Computed values

Crystal & Symmetry & Case & Method & Remark & Result \\
\hline
TaW2Mo & F-43m & (110) surface, 4.5 Å film & r2SCAN & - & work function 4.5 eV \\
Co$_5$IrPd$_6$ & P3m1 & middle dopant–dopant configuration & HSE06 & doubtful: it includes the strain energy of another functional's geometry & pair interaction energy (negative = attractive) -0.167 eV \\
Mg$_2$AgGaSe$_4$ & I-42m & - & PBEsol & - & CBM effective mass 0.13 m_0 \\
Pd$_2$Si & P31m & cobalt on the palladium site (4-fold site), sublattice concentration 1/18 & MS0 & doubtful: it includes the strain energy of another functional's geometry & substitution energy E$_{sub}$ 1.0 eV \\